Calculations on orthorhombic PtPd₂Cs₂Se₄ in Fmmm (biaxial ε∥ = +1.5%, (010) plane) with PBEsol (remark: without LO-TO splitting) yield a maximum zone-center phonon frequency (no LO-TO splitting) of 246 cm^-1. With SCAN+rVV10, we obtain for trigonal ScSiTe₃ in P3̄1m a conduction-band effective mass of 0.51 m0. Calculations on Mn2CoGe in F-43m (-3% biaxial strain in the (001) plane) with HISS (remark: doubtful: the run may have ended in a false, metastable or unconverged electronic or spin state; without LO-TO splitting) yield a maximum zone-center phonon frequency (no LO-TO splitting) of 270 cm^-1. Calculations on orthorhombic ZnBeS₂ in Pmc2₁ with PET-MAD-S 1.6 (machine-learned potential) (remark: without LO-TO splitting) yield a maximum zone-center phonon frequency (no LO-TO splitting) of 587 cm^-1. With SevenNet-l3i5 (machine-learned potential), we obtain for tetragonal Mo₄Nb₅Ta₃ in I4/mmm an average volume per atom of 17.4 Å3/atom. Calculations on orthorhombic Zn₄HgSe₄Te in Imm2 with LDA yield a hole eff. mass (directional harmonic avg.) of 0.130 m0, an isotropic shear modulus μ (Hill approximation) of 25.85 GPa, a Young's modulus (Voigt–Reuss–Hill average) of 68.41 GPa, a polycrystalline Poisson's ratio ν (Hill average) of 0.323 and a polycrystalline longitudinal sound velocity of 3.981 km/s. With r2SCAN, we obtain for rhombohedral Zn₄MgSe₂Te₃ in R3m (in the unit cell of MgCd₄Se₂Te₃) (remark: without LO-TO splitting) a maximum zone-center phonon frequency (no LO-TO splitting) of 236 cm^-1. Calculations on cubic Ir₇Fe in Fm3̄m (P = 15 GPa) with AM05 (remark: not the ground state) yield an average volume per atom of 13.1 Å3/atom.